First-principles data

alpha-cristobalite SiO2(101) with 4.9 surface NH2 sites/nm², MoCl5 adsorbed, 1.63 nm² slab cell, gas phase at 10 Pa | transition-state theory on r2SCAN+rVV10 (remark: not checked against measurements; the slab has a lower form; the surface is metastable, as it has a lower form) | base-10 logarithm of the equilibrium fractional coverage of the intact adsorbate at 250 °C, without reactions: -0.2
Mo(HF)(NH)F* dissociation to Mo(NH)F* + HF* on β-Mo2N(001) (Mo/N termination) | RPBE//rev-vdW-DF2 (remark: this method puts whole depositions too far uphill) | ΔE of reaction with adsorbates at infinite separation: 0.03 eV
anatase TiO2(001) with 4.7 terminal OH nm⁻², after Br substitution of 3.1 OH nm⁻², reaction OH(surface) + HBr(g) → Br(surface) + H2O(g), 1.28 nm² supercell | r2SCAN+rVV10 (remark: not checked against measurements) | integral reaction energy at this coverage, averaged from zero coverage: -0.11 eV | mean ΔE_rxn from 1.6 nm⁻² up to this coverage: -0.09 eV
breakup of the free negative ion SnClI3⁻ into SnClI2 and I⁻ fragments | ωB97M-V//ωB97X-D3(BJ) (remark: not checked against measurements) | dissociation energy (T = 0 K): 2.03 eV